{"compound": "acetylacetone (enol) adsorbed on hydroxylated α-Al2O3(0001), with 5.1 terminal OH and 5.1 bridging OH per nm²", "system": "coverage 0.73 per nm², intact", "method": "ωB97M-V//r2SCAN+rVV10", "remark": "not checked against measurements; a bond of the surface opens", "adsorption energy (negative if bound) [eV]": -1.48}
{"compound": "non-crystalline Si2N2O", "system": "reaction Si-O + H2S → Si-SH + H-O of one molecule with one Si-O bond, mean over 3 typical bonds", "method": "r2SCAN on r2SCAN+rVV10 geometries", "remark": "barely checked against measurements; a learned potential made the glass; probably about 0.2 eV too low, to judge by coupled cluster on molecules; at some sites the attacked bond doesn't fully break; includes the molecule's move from another atom, where it may react more easily; at some sites a higher saddle may lie on the way", "activation barrier (from the molecule's lowest state beside the bond) [eV]": 2.27}